Computed values

SnGeS2Se2 (Pm), Al substituting for Ge, 1 in 4; DFT (LDA) (remark: doubtful: it relaxed to a cell whose proportions differ from the given one's by over 8%); calculated energy of the lowest unoccupied state relative to the highest occupied state 0.000 eV
C14 CaMg₂; DFT-PBE; near-Fermi-level density of states (DOS, window half-width ≈ 0.4 eV) 0.600 states/eV per atom
MgSnCS(112̄0) surface (R3m), 3.8 Å thick film; DFT-PBEsol; VBM depth below vacuum 5.27 eV
Ta2Se3Te (P3m1), As substituting for Se (site 2 of 6), 1 in 18; DFT (LDA); near-Fermi-level density of states (DOS, window half-width ≈ 0.4 eV) 0.581 states/eV per atom